When trisilylamine adsorbed on clean Cu(100) (coverage 0.99 × 10¹⁴ cm⁻², molecular state) is calculated with rev-vdW-DF2 (remark: at best metastable, as a reacted form is lower in r2SCAN+rVV10), the shortest interfacial Si-Cu bond, adsorbate Si to substrate Cu is 2.40 angstrom.

We ran PBEsol on HSE06 geometries on the Ti_Si-F_i complex in 4H-silicon carbide (4H polytype, charge 0, spin 1/2, on the quasi-cubic site of Si, about Cs symmetry, nucleus: Ti with 1 F at 1.87 Å, 4 C at 1.99 to 2.20 Å and 3 Si at 2.53 to 2.58 Å, part of the defect and with the most spin) (remark: transition-metal guests' couplings missed their lab check; this charge is never the stable one; the orbital term is left out, and may be large) and found that its A_dip(⁴⁷Ti) (A∥ = A_iso + 2A_dip) is 7.38 MHz.